Calculated properties

| formula | symmetry | case | method | remark | result |
|---|---|---|---|---|---|
| isolated neutral H–Ga atom pair | - | lowest electronic state found, classical scattering by the repulsive part of the potential, Ga striking H at rest, by laboratory energy | scalar-relativistic r²SCAN | not checked against measurements | nuclear contribution to the stopping cross section at 7017 eV 159 eV Å²; nuclear contribution to the stopping cross section at 21051 eV 212 eV Å²; nuclear contribution to the stopping cross section at 70170 eV 256 eV Å²; nuclear contribution to the stopping cross section at 210509 eV 238 eV Å² |
| electron-impact ion-pair formation from gas-phase IrOBr giving IrBr⁺ and O⁻ | - | - | r²SCAN-D4//ωB97X-D3(BJ) | not checked against measurements | Eth (thermochemical, 0 K) 12.76 eV |
| OH-terminated α-cristobalite SiO2(101) bearing 4.9 single Si–OH groups per square nanometer | - | C atom (in C9H24N3Zr; bonded to 3 H and C; one of 3 alike) of the adsorbed product of the step O-H* + Zr(NEtMe)4 → O-Zr(NEtMe)3* + HNEtMe, coverage 0.61 per nm² | r²SCAN ΔSCF on r²SCAN+rVV10 geometries | its lab check passed, but had no case like this; the product may have lower forms | C 1s BE (vs. E_vac of the adsorbate-free surface, one-point calibration to experiment) 290.08 eV |
| Al | Fm-3m, cubic | close-packed step with a triangular microfacet (type B) between (111) terraces, unreconstructed, one layer high, from the vicinal (775) surface with terraces 15.6 Å wide, for the Al atom with 7 neighbours within 3.41 Å | PBEsol | - | outward displacement from the bulk position normal to the vicinal surface -0.05 Å; mean signed deviation of bond lengths from their bulk values -1.1 % |
| gaseous C6F5 | - | name: pentafluorophenyl radical | ωB97M-V//ωB97X-D3(BJ) | - | change in anion energy upon geometry optimization from the neutral structure -0.34 eV |
| InGaZnO4 in a low-density amorphous state at 4.75 g/cm³ | - | random atom, defect-free | LAK ΔSCF on r²SCAN geometries | not checked against measurements; a learned potential made the glass | Zn 2p ⟨ΔEb⟩ over the 4 sites with bonds to 3 O (zero at the mean Zn binding energy of the film without defects) 0.54 eV; Zn 2p ⟨ΔEb⟩ over the 12 sites with bonds to 4 O (zero at the mean Zn binding energy of the film without defects) -0.19 eV |
| reaction CH4* → CH3* + H* on Al-terminated θ-CuAl2(001) precovered with 4.1 CH3 per nm² | - | 1.46 nm² cell | rev-vdW-DF2 | the surface itself rearranges | C-H bond length in the transition state (breaking bond) 1.48 Å; abs(ν_imag) at the TS, rigid slab 1371 1/cm; q_Bader(ads) at the TS -0.81 e; ΔE_ZPE‡ for the forward reaction -0.14 eV |
| Cl substituting for Al at the Σ5 (310)[001] symmetric tilt grain boundary in CsCl-type RuAl | - | one solute atom per 0.84 nm² | r²SCAN | not checked against measurements | minimum segregation energy over all sites, relative to a substitutional site in bulk RuAl (negative if bound) -1.83 eV |